DFT results

With r2SCAN meta-GGA, we obtain for Cd migration by the vacancy mechanism in Nb4N3 (I4/mmm) (on Nb's site, paired with a vacancy of Nb) (remark: this method missed its lab check) a Q at fixed vacancy concentration of 3.38 eV. Calculations on zirconium diffusion via vacancies in RhAl (Pm-3m, #221) (on Al's site, paired with a vacancy of Al) with RPBE on r2SCAN geometries (remark: the same calculation in r2SCAN missed its lab check) yield a Q at fixed vacancy concentration of 2.07 eV. Calculations on gallium diffusion via vacancies in Ti₂AlN (P6₃/mmc, #194) (on Al's site, paired with a vacancy of Al) with r2SCAN meta-GGA (remark: this method missed its lab check) yield a Q at fixed vacancy concentration of 0.70 eV. With r2SCAN meta-GGA, we obtain for Co migration by the vacancy mechanism in TiSi (Pnma) (on Si's site, paired with a vacancy of Si, axes b < c < a) (remark: this method missed its lab check) a Q at fixed vacancy concentration of 2.63 eV.